{"compound": "decomposition of SiHCl3* to SiHCl2* + Cl* over silicon-terminated NbSi2(10-12) with preadsorbed iodine (5.2 atoms/nm²)", "system": "simulation cell of 1.53 nm² in the surface plane", "method": "optB88-vdW//rev-vdW-DF2", "remark": "the same calculation in rev-vdW-DF2 missed its lab check on clean surfaces' barriers; the clean surface's value is doubtful; it binds differently on the clean surface", "energy of the transition state less that on the clean surface, both relative to the gas [eV]": 1.39}
{"compound": "amorphous InGaZnO_x (In/Ga/Zn molar ratio 2/3/1)", "system": "O atom (bonded to 1 In, 1 Ga and 2 Zn at 1.96 to 2.12 Å), sample 3, generated by quenching, no defect introduced", "method": "LAK on r2SCAN geometries", "remark": "such values missed their lab check; a learned potential made the glass", "quadrupole coupling C_Q of ¹⁷O [MHz]": -0.84}
{"compound": "reaction Ni(dmap)2* → Ni(CH3N(CH3)CH2C(CH3)O)(dmap)* + H* on Al/Ni-terminated NiAl(110) precovered with 4.9 Al(CH3) per nm²", "system": "1.64 nm² cell, dmap: 1-dimethylamino-2-propoxide", "method": "rev-vdW-DF2", "remark": "this method missed its lab check on clean surfaces' barriers; close to its periodic image, so may depend on the cell's size; the barrier may be too high, as the path starts above the reactants' lowest state", "reverse activation barrier from the separately adsorbed products [eV]": 0.78}
{"compound": "As2Se3 in the amorphous state", "system": "reaction Se-Se + HF → Se-F + H-Se of one molecule with one Se-Se bond, at one 2.35 Å bond picked for a low transition state, for a low product and as typical, with the attacked Se bonded to 1 Se and 1 As, and the leaving Se to 1 Se and 1 As at an angle of 101° to the bond", "method": "PBE0-D3(BJ) on r2SCAN+rVV10 geometries", "remark": "a learned potential made the glass", "theoretical gap of the cell at Γ (before the molecule comes) [eV]": 2.53, "theoretical gap of the cell at Γ (with the molecule beside it, before it reacts) [eV]": 2.49}
{"compound": "Ta5N6", "space_group": "P6_3/mcm", "system": "substitutional Sc on the Ta site, most stable of the symmetry-inequivalent sites", "method": "RPBE on r2SCAN geometries", "remark": "not checked against measurements", "solution energy (against bulk Sc and bulk Ta) [eV]": -2.60}
{"compound": "Co substituting for Si at the Σ5 (210)[001] symmetric tilt grain boundary in fluorite NiSi2", "system": "solute in place of a boundary-plane Si atom, 1 per 1.30 nm²", "method": "r2SCAN", "remark": "not checked against measurements", "segregation energy from a substitutional site in bulk NiSi2 (negative if bound) [eV]": -0.18}
{"compound": "aqueous conversion of [Ga(C5H8NO2)(H2O)4]²⁺ (octahedral, singlet, ligand bound by 1 amine N and 1 carboxyl O) to [Ga(C5H9NO2)(OH)(H2O)4]²⁺ (octahedral, singlet, ligand bound by 1 carboxyl O, protonated at amine N)", "system": "balanced by liquid water; ligand, in any protonation state: L-prolinate", "method": "ωB97M-V/SMD//B3LYP-D4 with no outer waters", "remark": "not checked against measurements", "standard Gibbs energy change at 25 °C [kJ/mol]": 4.6}
{"compound": "P_Ru at the Σ7 (321)[-111] STGB in CsCl-type RuAl", "system": "1.0 at/nm² of solute", "method": "PBEsol + Landauer transport", "remark": "the same calculation in r2SCAN missed its lab check on pure metals' clean boundaries; may not be converged", "specific resistance added to the clean boundary's [fΩ m²]": 0.18, "specific resistance [fΩ m²]": 1.25, "mean electron reflection probability [%]": 63.0, "Landauer conductance per area [×10¹⁵ S/m²]": 0.5053}
{"compound": "monoclinic HfO2", "space_group": "P21/c", "system": "Ca on Hf's site next to Si on Hf's site, in its lowest form at each charge", "method": "r2SCAN", "remark": "not checked against measurements", "lowest principal value of the elastic dipole (positive if it expands the crystal) (charge -2, Fermi level at the valence band top) [eV]": -5.6, "middle principal value of the elastic dipole (positive if it expands the crystal) (charge -2, Fermi level at the valence band top) [eV]": 12.9, "highest principal value of the elastic dipole (positive if it expands the crystal) (charge -2, Fermi level at the valence band top) [eV]": 20.9}
{"compound": "amorphous InGaZnO_x (In/Ga/Zn molar ratio 2/1/2)", "system": "In atom (bonded to 5 O; to 4 O without the defect; 2.49 Å from the defect) at an O vacancy (charge +2; the missing O was bonded to 2 In and 1 Ga; nearest metals Ga at 2.0 Å, In at 2.2 Å, In at 2.5 Å, Ga at 3.3 Å and Zn at 3.6 Å)", "method": "r2SCAN", "remark": "not checked against measurements; a learned potential made the glass; includes a lasting rearrangement of the glass; without the cell's charged background, about 0.2 eV higher per unit of positive charge; with the core hole its sign may differ", "initial-state In 1s binding-energy shift (relative to its element's mean in the defect-free film) [eV]": 0.42, "initial-state In 1s binding-energy shift (relative to the same atom without the defect) [eV]": 0.11}
{"compound": "the fifth transition state in the aqueous cleavage of the Si-N bond of Si(OSiH3)(NH2)2-NHSiH3 (a cluster model of silicon oxynitride) by two HF", "system": "3 further explicit waters, etchant at 1 mol/L, its parts already together, associative path; at this point: 2 H transfers", "method": "B3LYP-D4/C-PCM", "Si-N distance (bond to the leaving group) [Å]": 1.880, "magnitude of the imaginary frequency [cm-1]": 1012}
{"compound": "CdF2(111)", "system": "reaction Cd(CO)* + CO(g) → Cd(CO)2* at a top Cd atom (originally bonded to 7 F), lateral cell area of 1.50 nm²", "method": "rev-vdW-DF2//r2SCAN+rVV10", "remark": "not checked against measurements; a state may be metastable", "reaction energy of the ligand's uptake [eV]": 1.71}
{"compound": "the aqueous cleavage of the Si-Si bond of SiF3-SiH2F (a cluster model of silicon) by OH⁻", "system": "3 further explicit waters, etchant at 1 mol/L, associative path", "method": "LC-ωPBE-D3(BJ)/SMD//B3LYP-D4", "remark": "this method missed its lab check; no saddle was found, so a constrained structure stands in for it", "Gibbs energy of the first transition state relative to the separated reactants (Si-O forms, 25 °C) [kJ/mol]": 30.9}
{"compound": "GaN", "system": "substitutional B on the Ga site complexed with substitutional Fe on the Ga site, charge -1, spin 2, about C1 symmetry, nucleus: Ga with 4 N at 1.91 to 2.00 Å, 3.09 Å from the atom with the most spin", "method": "HSE06", "quadrupole coupling eQVzz/h of ⁶⁹Ga [MHz]": -16.6, "field-gradient asymmetry η": 0.46, "net spin on the atom (in its Voronoi cell) [electrons]": 0.004, "net s spin on the atom (in its PAW sphere) [electrons]": 0.001, "net p spin on the atom (in its PAW sphere) [electrons]": 0.002, "net d spin on the atom (in its PAW sphere) [electrons]": 0.002}
{"compound": "AlN (000-1) face covered with adsorbed hydrogen", "system": "reaction GaH(g) + H* → GaH2* (insertion in a surface bond) at a surface N atom, θ(H) = 3/4, in-plane cell area 1.00 nm²", "method": "ωB97M-V//r2SCAN+rVV10", "remark": "not checked against measurements", "activation barrier (from the adsorbed state) [eV]": 1.58, "transition-state energy (relative to the separated reactants) [eV]": 0.17, "reverse barrier [eV]": 1.72}
{"compound": "reaction Pt(MeCp)* + O* → Pt(cyclo[C(CH2)CHCHCHCH])* + OH* on Pt(111)", "method": "RPBE//rev-vdW-DF2", "remark": "this method puts whole depositions too far uphill; an adsorbate's ring lies on the surface, and has nearly left its metal", "reaction energy (each species adsorbed separately) [eV]": 0.73}
{"compound": "Pb-doped InGaZnO4 (R3m, 25% of Zn sites substituted, 3.1×10²¹ cm⁻³)", "system": "crystalline, Ga and Zn in distinct layers, ordered neutral dopants, lattice constants fixed at pristine r2SCAN values, dopant site symmetry m, SOC neglected", "method": "TASK on r2SCAN geometries", "remark": "not checked against measurements; the host is distorted throughout the cell", "theoretical gap between the doped cell's filled and empty bands (at the sampled k-points) [eV]": 1.981}
{"compound": "fluorinated wurtzite ZnO(0001), with 5.6 bridging F per nm²", "system": "recoil ejection of F from the surface, kick along the outward normal to the F atom, which has 3 F-Zn bonds to the surface and lies 0.01 Å below the highest atom, 1.08 nm² cell at 0 K, one trajectory after a recoil of 5.553 eV", "method": "r2SCAN molecular dynamics", "remark": "the fragment may still share charge with the slab where its flight was stopped", "magnetic moment within the F's atomic spheres (at 7.32 fs) [μB]": 0.00, "magnetic moment within the F's atomic spheres (at 15.45 fs) [μB]": 0.00, "magnetic moment within the F's atomic spheres (at 23.26 fs) [μB]": 0.00, "magnetic moment within the F's atomic spheres (at 34.26 fs) [μB]": 0.00, "magnetic moment within the F's atomic spheres (at 46.98 fs) [μB]": 0.34}
{"compound": "theta-Al2O3", "system": "substitutional F on the O site complexed with substitutional Mg on the Al site, ground-state structure at each charge state q", "method": "DD-r2SCAN", "remark": "not checked against measurements", "lowest principal value of the elastic dipole (positive if it expands the crystal) (charge -2, Fermi level at the valence band top) [eV]": 7.7, "middle principal value of the elastic dipole (positive if it expands the crystal) (charge -2, Fermi level at the valence band top) [eV]": 13.8, "highest principal value of the elastic dipole (positive if it expands the crystal) (charge -2, Fermi level at the valence band top) [eV]": 20.3}
{"compound": "SiO2 on 4H-SiC(1-100)", "system": "C atom (bonded to 3 Si at 1.79 to 1.81 Å; 2.8 Å from the defect's centre; 0.8 Å into the 4H-SiC from the interface) at C on Si's site (charge -1; spin moment 1 μB; 2.3 Å into the 4H-SiC from the interface) in a stack", "method": "PBEsol ΔSCF on HSE06 geometries", "remark": "atoms' shifts narrowly missed their lab check; one small model of the interface", "initial-state part of the C 1s shift (relative to the same atom without the defect) [eV]": -2.02, "final-state (screening) part of the C 1s shift (relative to the same atom without the defect) [eV]": -0.20}
{"compound": "Ti2N", "space_group": "P42/mnm", "system": "P trapped at a vacancy of Ti, P next to 5 Ti and 1 N, host N displaced off the lattice sites, including the vacancy's formation, P taken from PH3 with release of H2, removed Ti referred to the pure element", "method": "r2SCAN", "remark": "not checked against measurements", "solution energy (without zero-point energy) [eV]": 3.08, "solution energy (with zero-point energy) [eV]": 2.90}
{"compound": "gas-phase reaction Si(OCH3)(OH)3 + H2O → Si(OH)4 + CH3OH", "method": "ωB97X-D3(BJ)", "Si-O distance (reacting bond in the first reactant) [Å]": 1.63, "Si-O Mayer bond order (reacting bond in the first reactant)": 1.20, "Hirshfeld charge on the Si in the first reactant [e]": 0.56, "H-O distance (reacting bond in the second reactant) [Å]": 0.96, "H-O Mayer bond order (reacting bond in the second reactant)": 1.00}
{"compound": "potassium- and Nb-codoped perovskite BaTiO3 (2 K for Ba, 2 Nb for Ti, 8 f.u.)", "system": "one fully relaxed SQS supercell, Cm symmetry, apc ≤ bpc ≤ cpc", "method": "PBEsol on r2SCAN+rVV10 geometries", "remark": "not checked against measurements", "mean Born effective charge of O along a [e]": -3.10, "mean Born effective charge of O along b [e]": -3.10, "mean Born effective charge of O along c [e]": -2.87}
{"compound": "the gas-phase protolysis ZnCl2 + CH3CH(CH3)OH → Zn(CH3CH(CH3)O)Cl + HCl", "method": "ωB97X-D3(BJ)", "Zn-Cl distance (reacting bond in the first reactant) [Å]": 2.08, "Zn-Cl Mayer bond order (reacting bond in the first reactant)": 1.10, "Hirshfeld charge on the Zn in the first reactant [e]": 0.56, "H-O distance (reacting bond in the second reactant) [Å]": 0.96, "H-O Mayer bond order (reacting bond in the second reactant)": 0.98}
{"compound": "Ni2Si", "space_group": "Pnma", "system": "Sb migration by the vacancy mechanism, starting from Sb on Ni's site and a vacancy of Ni, whose lowest pair has Sb moved to Si's site, axes b < a < c, rich limits set by the pure elements or spontaneous vacancies, ignoring other compounds", "method": "PBEsol on r2SCAN geometries", "remark": "the same calculation in r2SCAN missed its lab check; an upper bound; diffusion in real samples may be far faster", "activation energy of diffusion with equilibrium vacancies (Ni-rich) [eV]": 2.19, "activation energy of diffusion with equilibrium vacancies (Si-rich) [eV]": 1.25}
{"compound": "amorphous SiO2 surface with 4.1 OH groups per square nanometer", "system": "reaction O-H* + O-Ti(C5Me5)(OMe)2* → (O)2Ti(C5Me5)(OMe)* + MeOH (later ligand exchange; following O-H* + Ti(C5Me5)(OMe)3 → O-Ti(C5Me5)(OMe)2* + MeOH; the grafted Ti is bonded to one O of the surface), periodic cell with a 1.45 nm² cross section", "method": "rev-vdW-DF2//r2SCAN+rVV10", "remark": "r2SCAN+rVV10 missed its lab check on barriers; may be largely strain; one patch of a glass that a learned potential made", "activation barrier [eV]": 1.04, "reverse barrier (from the adsorbed products) [eV]": 0.16}
{"compound": "amorphous InGaZnO4 of low density (5.53 g/cm³)", "system": "Ga atom (bonded to 4 O; 3.80 Å from the defect) at interstitial H (charge +1; as a hydroxyl; nearest metals In at 2.7 Å, In at 2.8 Å, In at 3.0 Å, Ga at 3.2 Å and Ga at 3.3 Å)", "method": "LAK on r2SCAN geometries", "remark": "such values missed their lab check; a learned potential made the glass; includes a lasting rearrangement of the glass", "quadrupole coupling C_Q of ⁷¹Ga [MHz]": 14.5}
{"compound": "CoAl", "space_group": "Pm-3m", "system": "in tension along [211], other stresses relaxed", "method": "PBEsol", "remark": "the same calculation in r2SCAN missed its lab check", "ideal tensile strength (first peak of the true stress) [GPa]": 23.6}
{"compound": "amorphous InGaZnO_x (In/Ga/Zn molar ratio 3/1/1)", "system": "In atom (bonded to 5 O and 1 H; to 6 O without the defect; 2.00 Å from the defect) at interstitial H (charge -1; as H on metal; nearest metals In at 1.9 Å, In at 2.0 Å, Zn at 2.7 Å, Ga at 2.9 Å and In at 3.4 Å)", "method": "HSE06 on r2SCAN geometries", "remark": "such values missed their lab check, which had only other elements; a learned potential made the glass; usually not the lowest form at this charge", "quadrupole coupling C_Q of ¹¹⁵In [MHz]": 197}
{"compound": "near-interface V_O–N complex for a-Al2O3 on ZnO(11-20)", "system": "at a depth of 0.5 Å in amorphous Al2O3 from interface 1", "method": "HSE06", "remark": "one site in one model", "net spin moment (charge state +1) [μB]": 0.00, "length of the N atom's shortest bond, to O (charge state +1) [Å]": 1.536, "intrinsic atomic orbital (IAO) charge of the N atom (charge state +1) [e]": -0.80}
{"compound": "clean monoclinic ZrO2(-111) slab", "system": "Cl atom (bonded to 2 Zr of the surface) of reacted WCl6 (split into Cl5W (on O and Zr) and Cl (on Zr)), adsorbed at an areal density of 0.75/nm²", "method": "PBEsol ΔSCF on r2SCAN+rVV10 geometries", "remark": "its lab check passed, but had no case like this; other products may be lower", "core-level Cl 2p3/2 binding energy (from the vacuum level of the adsorbate-free surface, calibrated to one measured line) [eV]": 203.13}
{"compound": "surface reaction CH3CH2OH(ads) + F(ads) → CH3CH2O(ads) + HF(ads) on Rh(111) bearing 9.9 preadsorbed F per nm²", "system": "simulation cell of 1.01 nm² in the surface plane", "method": "harmonic transition-state theory on optB88-vdW//rev-vdW-DF2", "remark": "the same calculation in rev-vdW-DF2 missed its lab check on clean surfaces' barriers", "log10 of the forward rate constant in s⁻¹ (200 °C, per site at unit coverages)": 6.1, "log10 of the forward rate constant in s⁻¹ (300 °C, per site at unit coverages)": 7.3, "log10 of the forward rate constant in s⁻¹ (400 °C, per site at unit coverages)": 8.1}